Calculated properties

| Formula | Space group | Case | Functional | Remark | Result | experiment |
|---|---|---|---|---|---|---|
| (010) monoclinic AgAlSSe surface | Cc | film thickness 8.2 Å | DFT-PBEsol | - | surface energy γ 0.44 J/m² | - |
| (110) orthorhombic PtNiGeSi surface | Pmm2 | film thickness 9.5 Å | WC | - | DOS near EF (about ±0.2 eV) 0.234 states/eV per atom | - |
| (11-20) wurtzite InN surface | - | film thickness 10.7 Å | r2SCAN0 | - | E_vac − E_CBM 4.47 eV | InN (P63mc): electron affinity = 5.8 eV (approximate value) |
| Sn3Bi2 | P-3m1 | - | DFT-PBEsol | doubtful | DOS near EF (about ±0.2 eV) 0.447 states/eV per atom | - |
| (001) rutile-type SiO2 surface | - | film thickness 8.1 Å | HSE06@PBE | - | E_vac − E_CBM 3.87 eV | SiO2 (amorphous): electron affinity = 0.9 eV (298 K) |
| monoclinic Sb2SeTe2 | P21/m | - | DFT-PBE | - | unit-cell edge length a 7.369 Å; b 4.251 Å; cell parameter along the c axis 10.87 Å; mass density 5.793 g cm⁻³; average distance from each atom to its closest neighbor 2.886 Å; β (conventional cell) 103.4 degrees | - |
| Sc2GaAlN4 | P4/mmm | (110) surface, 6.5 Å film | SCAN | doubtful: it includes the strain energy of another functional's geometry | surface energy γ 1.10 J/m² | - |
| HfTiSi4 | Amm2 | Ga substituting for Si (site 3 of 4), 12.5% Ga | DFT-PBE | - | DOS near EF (about ±0.4 eV) 0.247 states/eV per atom | - |
| monoclinic Sc2GeHfO7 | Cm | - | DFT-r2SCAN | - | unit-cell edge length a 6.602 Å; b 8.788 Å; cell parameter along the c axis 5.233 Å; mass density 5.060 g cm⁻³; average distance from each atom to its closest neighbor 1.876 Å; β (conventional cell) 101.6 degrees | - |
| GeSb2Se4 | - | neutral antisite Se on the Ge sublattice (Se_Ge) in a sheet, 28-atom supercell | optB88-vdW | - | calculated HOMO-LUMO gap 0.146 eV | - |
| 1T-HfSe2 | - | - | PBE+D3(BJ) | - | bulk elastic modulus 36 GPa | - |
| (010) monoclinic ordered Hf0.5Ti0.5Si surface | P21/m | film thickness 3.7 Å | PET-MAD-S 1.6 (machine-learned potential) | - | surface energy γ 1.96 J/m² | - |